clean (111) facet of Pt, MoCl5 adsorbed on a full inhibitor layer of (dimethylamino)trimethylsilane (bound by SiMe3(NMe2) → SiC5H14N* + ½ H2; 1.8 per nm²), in-plane cell area 1.67 nm² by r²SCAN+rVV10 (remark: the inhibitors move aside, over an unknown barrier) -> shortest chlorine–platinum distance, from the molecule to the surface 2.40 angstrom, shortest molybdenum–platinum distance, from the molecule to the surface 2.51 angstrom, height of the precursor Mo atom above the topmost heavy atom of the undisturbed layer -2.5 angstrom, Q_Bader(adsorbate) -0.74 e